Within GGA-PBEsol, B diffusion along the (10-13)[1-210] symmetric tilt grain boundary in hcp Ru (remark: the same calculation in r2SCAN missed its lab check) is found to have an Arrhenius activation energy for diffusion along [1-210], including any point-defect formation term of 2.45 eV, an Arrhenius activation energy for diffusion along [30-3-2], including any point-defect formation term of 3.65 eV, a change in diffusion activation energy from bulk to boundary (direction of lowest activation energy) of 0.64 eV and a ΔQ + E_seg for the direction of lowest activation energy, with ΔQ = Qgb − Q_bulk of -1.43 eV.
F diffusion in fcc Rh (bulk) was studied in GGA-PBEsol (remark: the same calculation in r2SCAN missed its lab check), where its Q = E_f + Em (E_f = 0 if no defect must form) equals 2.47 eV.
grain-boundary diffusion of O in the fcc Cu Σ5 (001) twist boundary was studied in RPBE (remark: the same calculation in r2SCAN missed its lab check), where its Arrhenius activation energy for diffusion along [310], including any point-defect formation term equals 0.22 eV, its Arrhenius activation energy for diffusion along [-130], including any point-defect formation term equals 0.21 eV, its change in diffusion activation energy from bulk to boundary (direction of lowest activation energy) equals -0.25 eV and its ΔQ + E_seg for the direction of lowest activation energy, with ΔQ = Qgb − Q_bulk equals -0.97 eV.
Within r²SCAN, F diffusion along the Σ7 (321)[-111] symmetric tilt grain boundary in bcc Mo (remark: this method missed its lab check) is found to have an Arrhenius activation energy for diffusion along [-111], including any point-defect formation term of 0.46 eV, an Arrhenius activation energy for diffusion along [1-45], including any point-defect formation term of 2.57 eV, a change in diffusion activation energy from bulk to boundary (direction of lowest activation energy) of -0.11 eV and a ΔQ + E_seg for the direction of lowest activation energy, with ΔQ = Qgb − Q_bulk of -2.80 eV.